Calculated properties

Q: What does r2SCAN+rVV10//PBE0-D3(BJ) give for the gas-phase reaction WOBr3 → WBr3 + O (remark: not checked against measurements)?
A: The Δ_rH(298 K) is 697.2 kJ mol⁻¹.

Task: estimate the DFT (r2SCAN) result for Ni diffusion by exchange with a vacancy in cubic HfN (Fm-3m, no. 225) (occupying the Hf lattice site, associated with a missing Hf atom).
Answer: QTAIM charge of Ni in the ground-state configuration 0.30 e, Ni magnetic moment in the lowest-energy configuration 0.0 μB, defect relaxation volume in the ground state -1.4 Å^3 and closest Ni-N contact in the lowest-energy structure 1.85 angstrom

Q: What does PBEsol on r2SCAN geometries give for W diffusion by exchange with a vacancy in cubic Al3Sc (Pm-3m, no. 221) (occupying the Al lattice site, associated with a missing Al atom) (remark: the same calculation in r2SCAN missed its lab check)?
A: The activation energy for diffusion with a frozen-in vacancy concentration is 2.05 eV.

Q: What does hybrid DFT (HSE06) give for Pt on the In site in InP (remark: spin-orbit coupling matters here, and is left out; less sure for a partly filled d or f shell)?
A: The ε(+/0) − E_v is 0.38 eV, the donor ionization energy (+/0) is 1.04 eV, the acceptor ionization energy (0/−) is 0.79 eV and the E_c − ε(0/−) is 0.62 eV.

Task: estimate the DFT-PBEsol result for the band of the Si-C stretch of CH3 bonded to Si (mixed with the wag of SiH2 bonded to C and Si; one mode per cell) at the reacting site after the step SiH3CH3(g) → SiH2CH3* + H* (at the two atoms of one dimer (bare Si and bare Si)) on clean Si(001)-2×1 (2.4 nm² cell) (remark: the product may have lower forms).
Answer: mean length of the bonds involved in the stretch 1.874 angstrom

Task: estimate the HSE06 at r2SCAN's lattice result for Si on the Hf site in monoclinic HfO2 (P21/c, no. 14) (charge state 0, C1 symmetry).
Answer: average distance between the defect Si atom and 3 neighboring O atoms 1.664 angstrom

Task: estimate the transition-state theory on rev-vdW-DF2//r2SCAN+rVV10 result for the reaction O-H* + SiH3Me → O-SiH2Me* + H2 (SiH3Me = methylsilane) on SiOCH model surface of methylated a-SiO2 (2.8 Si-CH3/nm², 1.4 OH/nm²) (1.45 nm² supercell, gas pressure 10 Pa) (remark: this method missed its lab check on sticking probabilities; one patch of a glass that a learned potential made; the slab may have a lower form).
Answer: Arrhenius E_a of the reaction from the adsorbed state at 250 °C 1.52 eV, log10 of the rate constant from the adsorbed state in s⁻¹ at 250 °C -3.4, log10 of the rate constant of the reverse reaction in s⁻¹ at 250 °C -12.7 and log10 of the reactive sticking probability at 250 °C -15.4

Task: estimate the r2SCAN+rVV10 result for Na/1T-SnS2 monolayer with one upper-face S monovacancy (one Na atom, no substrate) (adsorbed state for incidence from below) (remark: this method missed its lab check).
Answer: height relative to the layer mid-plane (negative below) -3.44 angstrom